First-principles data

| formula | method | remark | result |
|---|---|---|---|
| Fm-3m Al(111) on P-3m1 ZrSe2(0001) | r²SCAN+rVV10 | this method failed a lab check: work of separation | work of separation per unit area 0.570 J m⁻² |
| film of Mg(0001) (P6₃/mmc) on Si₃N₄(112̄0) (P6₃/m), fit 3 | r²SCAN+rVV10 | this method failed a lab check: work of separation | work of separation per unit area 2.58 J m⁻² |
| film of Sr₃P₂O₈(0001) (R3̄m) on MgF₂(101) (P4₂/mnm) | r²SCAN+rVV10 | - | work of separation per unit area 0.545 J m⁻²; closest atomic contact across the interface 2.56 Å; interfacial dipole -0.435 eV |
| film of Mg(0001) (P6₃/mmc) on Cu₂ZnSiS₄(010) (Pmn2₁) | r²SCAN+rVV10 | this method failed a lab check: work of separation | work of separation per unit area 0.556 J m⁻² |
| film of TiB₂(0001) (P6/mmm) on TiSe₂(0001) (P3̄m1) | r²SCAN+rVV10 | - | work of separation per unit area 2.85 J m⁻²; closest atomic contact across the interface 2.42 Å; work function difference (TiB₂ minus TiSe₂) -0.648 eV |
| P4/mmm CoPt(001) on I4/mmm Hf3Te2(001) | r²SCAN+rVV10 | - | work of separation per unit area 1.54 J m⁻²; closest atomic contact across the interface 2.55 Å; work function difference (CoPt minus Hf₃Te₂) 0.392 eV |
| film of CoSi₂(111) (Fm3̄m) on HfO₂(101̄) (P2₁/c) | r²SCAN+rVV10 | this method failed a lab check: work of separation | work of separation per unit area 1.43 J m⁻² |
| film of Mo₂C(010) (Pbcn) on SrSb₂O₆(112̄0) (P3̄1m), fit 2 | r²SCAN+rVV10 | this method failed a lab check: work of separation | work of separation per unit area 3.48 J m⁻² |
| film of Mg₂GeO₄(110) (Fd3̄m) on Sr₂Ta₂O₇(010) (Cmcm) | r²SCAN+rVV10 | - | work of separation per unit area 1.39 J m⁻²; closest atomic contact across the interface 2.15 Å; interfacial dipole 0.0858 eV |
| film of CoB(110) (Pnma) on MgTe₂(110) (Pa3̄) | r²SCAN+rVV10 | this method failed a lab check: work of separation | work of separation per unit area 1.71 J m⁻² |
| Fm-3m PbSe(100) on P-4m2 AlInP2(100) [zincblende (110)] | r²SCAN+rVV10 | - | work of separation per unit area 0.704 J m⁻²; closest atomic contact across the interface 2.41 Å; interfacial dipole -0.718 eV |
| film of In(110) (I4/mmm) on Fe₄N(100) (Pm3̄m) | r²SCAN+rVV10 | - | work of separation per unit area 2.58 J m⁻²; closest atomic contact across the interface 2.63 Å; work function difference (In minus Fe₄N) -0.0878 eV |
| I-42d AgGaS2(110) on I-42d AgAlS2(110), fit 2 | r²SCAN+rVV10 | - | work of separation per unit area 1.30 J m⁻²; closest atomic contact across the interface 2.25 Å; interfacial dipole -0.0622 eV |
| Fm-3m Ni(110) on Pnma SrGd2O4(001) | r²SCAN+rVV10 | this method failed a lab check: work of separation | work of separation per unit area 1.53 J m⁻² |
| film of SrBr₂(001) (P4/n) on Si(100) (Fd3̄m), fit 2 | r²SCAN+rVV10 | - | work of separation per unit area 0.599 J m⁻²; closest atomic contact across the interface 2.34 Å; interfacial dipole -1.39 eV |
| film of Co(101̄0) (P6₃/mmc) on Co₂MnGa(100) (Fm3̄m) | r²SCAN+rVV10 | - | work of separation per unit area 4.53 J m⁻²; closest atomic contact across the interface 2.17 Å; work function difference (Co minus Co₂MnGa) 0.447 eV |